Computed values

| compound | symmetry | case | method | remark | result |
|---|---|---|---|---|---|
| transition state of the gas-phase abstraction Ti(CH3)2Cp2 + CH3 → Ti(CH2)(CH3)Cp2 + CH4 | - | doublet path | ωB97X-D3(BJ) | - | length of the C-H bond being cleaved 1.28 Å; Mayer bond order (MBO) of the C–H bond being broken 0.56; incipient C–H bond distance 1.42 Å; C–H Mayer bond order (forming bond) 0.47 |
| bare Al(111) | - | reaction Et* + H* → C2H6 (ligand's removal by adsorbed hydrogen; following C2H6 → Et* + H*), 1.10 nm² cell | transition-state theory on r2SCAN+rVV10 | not checked against measurements | log10(k/s⁻¹) at 100 °C 1.6; log10(k/s⁻¹) at 200 °C 4.1; log10(k/s⁻¹) at 300 °C 5.7; log10(k/s⁻¹) at 400 °C 6.9 |
| transition state for B diffusion into Al/Rh-terminated RhAl(110) | - | 1.3 B atoms/nm², between its most stable site up to 2.15 Å deep and that 2.15 to 4.3 Å deep | rev-vdW-DF2 | - | lower transverse-mode frequency of boron in the rigid-lattice approximation 617 cm⁻¹; higher of the two B vibrational frequencies perpendicular to the path (host atoms fixed) 696 cm⁻¹ |
| diffusion of a vacant Ta site along the (10-12) twin boundary in TaN of WC type | - | - | DFT (r2SCAN) | not checked against measurements; the defect probably lies lower away from the boundary | defect segregation energy, E_seg, from the TaN bulk to the boundary (negative for attraction) -0.66 eV |
| titanium trialuminide | I4/mmm, No. 139 | suspended (101)-oriented film, 2.88 nm in thickness,, D022 structure, 33 atomic layers, both faces Al-terminated and cut 0.87 Å above the next Al layer | DFT (r2SCAN) | not checked against measurements | per-atom excess energy E_exc vs. bulk (0 K, extra atoms vs. Al metal) 0.111 eV/atom; surface energy per nominal area at 0 K (excess atoms referenced to Al metal) 1.65 J/m2 |
| a regular O atom (as a self-trapping site) near the interface of SiO2 on the polar faces of 4H-SiC (model 3) | - | 1.1 Å into the amorphous SiO2 from interface 1, the Si face, (0001), of 4H-SiC against SiO2, at a site bonded to 2 Si | TASK | one site in one model; shallow levels aren't counted | q (stable for all EF in the 4H-SiC gap) 0.00 e |
| Ru substituting for Al at the coincidence interface of NiAl(110) with N-terminated wurtzite AlN(000-1) | - | one solute atom per 0.93 nm², matched at 8:11 surface cells, rotated by 12.4°, AlN strained by 3.7% and -2.7% | DFT (r2SCAN) | this method missed its lab check; an idealized interface, with no sites tried inside the AlN; the conductor would break within itself first | Δ(2γ_int) per solute atom in the Rice-Wang model, solute on the NiAl fracture surface (negative = embrittling) 0.11 eV; solute effect on work of separation, ΔW_sep per unit area, solute on the NiAl cleavage surface 0.02 J/m2 |
| zinc-blende carborundum | - | substitutional Cu on the C site, neutral, 3 unpaired electrons, 1e20 defects/cm³ | r2SCAN + T-matrix and Boltzmann transport | this method missed its lab check; leaves out scattering by the defect's spin or reorientation | average inverse relaxation time for phonon-defect scattering at 2 THz (force-constant change ΔK only) 0.18 ns⁻¹; average inverse relaxation time for phonon-defect scattering at 3 THz (force-constant change ΔK only) 1.1 ns⁻¹; average inverse relaxation time for phonon-defect scattering at 4 THz (force-constant change ΔK only) 4.8 ns⁻¹; average inverse relaxation time for phonon-defect scattering at 6 THz (force-constant change ΔK only) 200 ns⁻¹; average inverse relaxation time for phonon-defect scattering at 8 THz (force-constant change ΔK only) 120 ns⁻¹; average inverse relaxation time for phonon-defect scattering at 12 THz (force-constant change ΔK only) 100 ns⁻¹ |
| hafnium(IV) silicate | I41/amd, No. 141 | defect pair of substitutional F on the O site and substitutional F on the O site, charge +1, spin 1/2, about C2 symmetry, nucleus: Hf with 8 O at 2.11 to 2.31 Å, 5.52 Å from the atom with the most spin, mean of 2 alike | hybrid DFT (HSE06) | this charge is never the stable one | atomic spin population (Voronoi partitioning) 0.001 electrons; integrated d spin density inside the atomic PAW sphere 0.001 electrons |
| hcp Co | P63/mmc | W on Co's site next to a vacancy of Co, in the lowest form on its migration path | DFT (PBEsol) | the same calculation in RPBE missed its lab check | lowest eigenvalue of the elastic dipole tensor (positive for lattice expansion) -0.3 eV; middle principal value of the elastic dipole tensor Pij (positive = expands the crystal) 0.4 eV; largest principal value of the elastic dipole tensor (positive for lattice expansion) 0.7 eV |
| iridium(IV) oxide | P42/mnm, No. 136 | Ar at a vacancy trap on the O sublattice | r2SCAN+rVV10 on rescaled r2SCAN geometries | not checked against measurements | log10 of the vacancy concentration per host atom required to trap 50% of the Ar at 100 °C -57.4; log10 of the vacancy concentration per host atom required to trap 50% of the Ar at 400 °C -32.2; log10 of the vacancy concentration per host atom required to trap 50% of the Ar at 800 °C -20.5 |
| *CH2C(CH)CH2 → *CH2C(C)CH2 + *H on Ni2Al3(10-11) (Al-terminated) | - | - | r2SCAN+rVV10//rev-vdW-DF2 | not checked against measurements | reaction energy relative to isolated adsorbed species, without coadsorbate interactions 0.07 eV |
| V_O+NH near the interface of amorphous La2O3 on amorphous SiO2 | - | 1.8 Å into the amorphous La2O3 from interface 1 | HISS | one site in one model; not checked against measurements | binding energy (positive if bound) relative to a free NH radical, charge 0 before and after 6.52 eV |
| GaN:Ca,Nb (16.7 and 8.33 cat%, respectively), layered hexagonal structure with the layers fixed flat | - | stress-free, one quasi-random Ga36Ca8Nb4N48 cell | HSE06 on r2SCAN+rVV10 geometries | not checked against measurements | relative energy with respect to the wurtzite phase 333.2 meV per formula unit |
| platinum dialuminide | Fm-3m, No. 225 | substitutional La on the Al site, rich limits set by the pure elements or spontaneous vacancies, ignoring other compounds | optB86b-vdW on r2SCAN geometries | not checked against measurements; may not be converged with the cell's size | La impurity formation energy in the Pt-rich limit, referenced to bulk La 0.08 eV; La impurity formation energy in the Al-rich limit, referenced to bulk La 1.41 eV |
| clean Ir(111) surface | - | band of the symmetric C-H stretch of CH3 bonded to Si (3 modes per cell) at the reacting site before the step SiMe3* → SiMe2* + Me* (earlier: SiMe3(NMe2) dissociates at its bond to NMe2), 1.0 nm² cell | r2SCAN+rVV10 | such values missed their lab check in r2SCAN+rVV10 | intensity-weighted mean harmonic frequency 2985 cm⁻¹; anharmonic wavenumber ν̃_anh (Morse approximation) 2855 cm⁻¹; vibrational wavenumber in the harmonic approximation with hydrogen exchanged for deuterium 2144 cm⁻¹ |
| gaseous RuMe(CO) | - | name: carbonyl(methyl)ruthenium | binary-encounter-Bethe (BEB) theory on G0W0 levels//ωB97X-D3(BJ) | not checked against measurements | σ_ion (total, electron impact, 50 eV) 13.5 Å²; σ_ion (total, electron impact, 70 eV) 14.2 Å²; σ_ion (total, electron impact, 100 eV) 13.8 Å²; σ_ion (total, electron impact, 200 eV) 11.1 Å²; σ_ion (total, electron impact, 500 eV) 6.65 Å²; σ_ion (total, electron impact, 1000 eV) 4.06 Å² |
| zinc-blende ZnSe | F-43m, No. 216 | selenium–zinc divacancy, in its lowest form at each charge | hybrid DFT (HSE06) | not checked against measurements | P_min (q = 0), lowest principal value of the elastic dipole tensor Pij (P > 0 for expansion) -0.4 eV; middle principal value of the elastic dipole tensor Pij at q = 0 (positive = expands the crystal) 2.0 eV; maximum eigenvalue of the elastic dipole tensor Pij for q = 0 (positive = expansive) 2.0 eV |
| reaction acac* → CH3C(CH)O* + CH3CO* on Al/Ru-terminated RuAl(110) | - | acac: acetylacetonate | rev-vdW-DF2 | - | length of the breaking C-C bond at the TS 1.81 Å; magnitude of the TS imaginary frequency with the slab atoms held fixed 353 cm⁻¹; net Bader charge of the adsorbate at the transition state -1.68 e; ZPE correction to Ea,fwd -0.07 eV |
| gaseous MoO2S | - | name: dioxosulfidomolybdenum | binary-encounter-Bethe (BEB) theory on G0W0 levels//ωB97X-D3(BJ) | not checked against measurements | electron collisional ionisation rate coefficient in a Maxwellian plasma with kT_e = 2 eV 3.3e-16 m³/s; electron collisional ionisation rate coefficient in a Maxwellian plasma with kT_e = 3 eV 2.7e-15 m³/s; electron collisional ionisation rate coefficient in a Maxwellian plasma with kT_e = 5 eV 1.7e-14 m³/s; electron collisional ionisation rate coefficient in a Maxwellian plasma with kT_e = 10 eV 8.4e-14 m³/s |
| amorphous oxide of In and Ga in the atomic ratio 1:2 | - | O atom (bonded to 2 In and 2 Ga; 3.71 Å from the defect) at an O vacancy holding one H (charge -1; as H on metal; the missing O was bonded to 1 In and 3 Ga; nearest metals Ga at 1.4 Å, Ga at 2.0 Å, Ga at 2.3 Å, In at 3.1 Å and Ga at 3.3 Å) | DFT (r2SCAN) | such values missed their lab check; a learned potential made the glass; metals trap two of the electrons, and in HSE06 such forms are almost never as stable as charge +1 | ¹⁷O C_Q -3.98 MHz; asymmetry parameter η of the electric field gradient tensor 0.42 |
| gaseous Ru(vtms)(CO)4 | - | name: tetracarbonyl(vinyltrimethylsilane)ruthenium | ωB97M-V//ωB97X-D3(BJ) | - | contribution of carbon 2p atomic orbitals to the molecular orbital that loses an electron on vertical ionization 41 %; contribution of ruthenium 4d atomic orbitals to the molecular orbital that loses an electron on vertical ionization 38 %; contribution of carbon 2s atomic orbitals to the molecular orbital that loses an electron on vertical ionization 8 %; contribution of oxygen 2p atomic orbitals to the molecular orbital that loses an electron on vertical ionization 6 %; root-mean-square orbital radius r_rms of the electron removed by vertical ionization 2.0 Å |
| third transition state for Si–N bond breaking in silicon nitride wet etching by aqueous HF2⁻ (cluster model Si(OH)3-NH2) | - | no further explicit waters, etchant at 1 mol/L, associative path; at this point: Si-N breaks | ωB97M-V/SMD//B3LYP-D4 | - | Wiberg bond order (WBO) of the silicon–nitrogen bond to the leaving group 0.19; IAO atomic charge at the Si centre 1.93 e; IAO charge q(N) of the leaving atom -0.82 e |
| the aqueous cleavage of the Ta-N bond of TaO(OH)2-NHTaO(OH)2 (a cluster model of the oxidised surface of a nitride of Ta) by H3PO4 | - | 3 further explicit waters, etchant at 1 mol/L, a path on which the metal first binds the new group | r2SCAN-D4/SMD//B3LYP-D4 | this method missed its lab check; no saddle was found, so a constrained structure stands in for it; includes the metal's uptake of water; the metal may hold too few waters; forms with a further bridge, which can be much lower, were left out | Gibbs free energy of TS3 (Ta-N bond cleavage) relative to the separated reactants at 25 °C -111.0 kJ/mol |